DFT results

Crystal & Space group & Method & Remark & ΔE$_{f}$ [eV atom⁻¹] \\
\hline
Cd$_{3}$ZnS$_{2}$Te$_{2}$ & P3m1, no. 156 & LDA & doubtful: it includes the strain energy of another functional's geometry & -0.5 \\
UAsTe & P4/nmm & SCAN+rVV10 & doubtful: it includes the strain energy of another functional's geometry & -0.6 \\
Cd$_{2}$Sn$_{2}$PSb$_{3}$ & C2, no. 5 & vdW-DF3-opt2 & - & 0.0 \\
Co$_{5}$Pd$_{3}$ & I4/mmm, no. 139 & rev-vdW-DF2 & doubtful: it includes the strain energy of another functional's geometry & 0.1 \\